Calculated properties

Calculations on cyclo[CH2CH2CH2CH2CH2CH2CHCH] adsorbed on Si-terminated PtSi(011) (axes b < a < c) with optB88-vdW//rev-vdW-DF2 (remark: the same calculation in rev-vdW-DF2 missed its lab check on binding energies) yield a harmonic free energy of adsorption at 10 Pa (200 °C) of -0.46 eV, a harmonic free energy of adsorption at 10 Pa (300 °C) of -0.17 eV and a harmonic free energy of adsorption at 10 Pa (400 °C) of 0.12 eV.
Calculations on SiCl2I2* on TiSi2(131) (C54 phase, Si/Ti termination, cell with a < b < c) with optB88-vdW//rev-vdW-DF2 (remark: the same calculation in rev-vdW-DF2 missed its lab check on binding energies; an adsorbate has partly split; some starts fell apart, so it may be short-lived) yield a harmonic free energy of adsorption at 10 Pa (200 °C) of -1.34 eV, a harmonic free energy of adsorption at 10 Pa (300 °C) of -1.08 eV and a harmonic free energy of adsorption at 10 Pa (400 °C) of -0.82 eV.
With rev-vdW-DF2, we obtain for Ru(dmbd)(CO)3 adsorbed on Ru/Si-terminated CsCl-type RuSi(110) (dmbd: 2,3-dimethylbutadiene) (remark: this method missed its lab check on binding energies) a harmonic free energy of adsorption at 10 Pa (200 °C) of 0.54 eV, a harmonic free energy of adsorption at 10 Pa (300 °C) of 0.82 eV and a harmonic free energy of adsorption at 10 Pa (400 °C) of 1.09 eV.
Calculations on CH3(ads) on Al-terminated CuAl2(001), θ phase with rev-vdW-DF2 (remark: this method missed its lab check on binding energies) yield a harmonic free energy of adsorption at 10 Pa (200 °C) of -1.12 eV, a harmonic free energy of adsorption at 10 Pa (300 °C) of -0.90 eV and a harmonic free energy of adsorption at 10 Pa (400 °C) of -0.68 eV.
With optB88-vdW//rev-vdW-DF2, we obtain for a Si(CH3)3(N(C(CH3)(NCH3))(CH3)) surface species on the Ru (0001) facet (remark: the same calculation in rev-vdW-DF2 missed its lab check on binding energies) a harmonic free energy of adsorption at 10 Pa (200 °C) of -0.36 eV, a harmonic free energy of adsorption at 10 Pa (300 °C) of 0.00 eV and a harmonic free energy of adsorption at 10 Pa (400 °C) of 0.35 eV.
With RPBE//rev-vdW-DF2, we obtain for the Al/Co-terminated CoAl(110) surface with adsorbed Al(N(CH3)2)2Cl (remark: the same calculation in rev-vdW-DF2 missed its lab check on binding energies) a harmonic free energy of adsorption at 10 Pa (200 °C) of 0.58 eV, a harmonic free energy of adsorption at 10 Pa (300 °C) of 0.89 eV and a harmonic free energy of adsorption at 10 Pa (400 °C) of 1.20 eV.
Calculations on MoOF on the (110) surface of molybdenum with rev-vdW-DF2 (remark: this method missed its lab check on binding energies) yield a harmonic free energy of adsorption at 10 Pa (200 °C) of -4.17 eV, a harmonic free energy of adsorption at 10 Pa (300 °C) of -3.89 eV and a harmonic free energy of adsorption at 10 Pa (400 °C) of -3.61 eV.
With optB88-vdW//rev-vdW-DF2, we obtain for MoOI4 adsorbed on Mo/Si-terminated tetragonal MoSi2(110) (remark: the same calculation in rev-vdW-DF2 missed its lab check on binding energies) a harmonic free energy of adsorption at 10 Pa (200 °C) of -4.86 eV, a harmonic free energy of adsorption at 10 Pa (300 °C) of -4.54 eV and a harmonic free energy of adsorption at 10 Pa (400 °C) of -4.24 eV.